Crystal; Case; Theory; Remark; Gibbs free energy of TS2 (Si–Ge bond cleavage with H transfer) relative to the separated reactants at 25 °C [kJ mol⁻¹]
the aqueous cleavage of the Si-Ge bond of SiH(GeH3)2-GeH3 (a cluster model of SiGe) by HF2⁻ with NH4⁺; 3 further explicit waters, etchant at 1 mol/L, its parts already together, associative path; PBE0-D3(BJ)/SMD//B3LYP-D4; "this method missed its lab check; no saddle was found, so a constrained structure stands in for it; in ωB97M-V/SMD it lies below a neighboring minimum, so is no barrier from that side"; 96.9